DFT results

Crystal	Symmetry	Case	Theory	Remark	Defect formation energy [eV]
HfZr4C2N3	Cm, monoclinic	neutral Zr self-interstitial (Zr_i), supercell size: 30 atoms, reference: pure elements	r²SCAN	doubtful: it includes the strain energy of another functional's geometry	10.79
Al4Se3S	P3m1	neutral Al vacancy (site 2 of 4), 32-atom cell, from the pure elements	r²SCAN+rVV10	doubtful: it includes the strain energy of another functional's geometry	2.92
MgCdZn2S4	Amm2	neutral Cd vacancy, 32-atom cell, from the pure elements	PET-OMat-S (machine-learned potential)	-	3.77
Ga3Al3PSb5	P3m1, trigonal	neutral Al vacancy (V_Al) (site 1 of 3), supercell size: 36 atoms, reference: pure elements	LDA	-	3.06
Ga2PAs	P2	neutral As-on-P antisite (site 2 of 2), 32-atom cell, from the pure elements	LDA	-	0.15
zinc-blende SiGe	-	neutral Ge antisite on the Si site (Ge_Si), silicon-rich, 32 atoms/cell	MACE-MPA-0 (machine-learned potential)	-	-0.13
M'-YTaO4	P2/c	neutral O vacancy (4-fold site), 24-atom cell, from the pure elements	MACE-MPA-0 (machine-learned potential)	-	6.25
GaAlP2	R3m	neutral O interstitial, 28-atom cell, from the pure elements	SevenNet-l3i5 (machine-learned potential)	-	-1.74
hafnium tantalum carbide Hf2TaC3	I4/mmm, tetragonal	neutral Hf vacancy (V_Hf), supercell size: 30 atoms, reference: pure elements	GGA-PBE	-	7.34
β-Si3N4	P63/m	neutral Si vacancy, 28-atom cell, N-rich	LDA	doubtful: it includes the strain energy of another functional's geometry	8.37
intermetallic Na2AuSn	F-43m, cubic	neutral O interstitial defect (O_i), supercell size: 32 atoms, reference: pure elements	r²SCAN	doubtful: it includes the strain energy of another functional's geometry	-1.90
half-Heusler ScNiSb	F-43m, cubic	neutral Sc vacancy (V_Sc), supercell size: 24 atoms, reference: pure elements	r²SCAN+rVV10	doubtful: it includes the strain energy of another functional's geometry	4.17
GeSb2Se4	R-3m, rhombohedral	neutral Ge antisite on the Se site (Ge_Se) (next to 3 Ge and 3 Se), supercell size: 28 atoms, reference: pure elements	LDA	doubtful	0.30
intermetallic MgHf2Zr	Pmm2, orthorhombic	neutral Zr antisite on the Hf site (Zr_Hf) (site 3 of 4), supercell size: 24 atoms, reference: pure elements	GGA-PBEsol	-	-0.01
yttrium scandium oxide Y3ScO6	R3, rhombohedral	neutral O vacancy (V_O) (site 1 of 2), supercell size: 30 atoms, reference: pure elements	LDA	-	7.27
yttrium aluminum silicide YAlSi	Cmcm, orthorhombic	neutral Y antisite on the Al site (Y_Al), supercell size: 36 atoms, reference: pure elements	GGA-PBEsol	doubtful: it includes the strain energy of another functional's geometry	0.93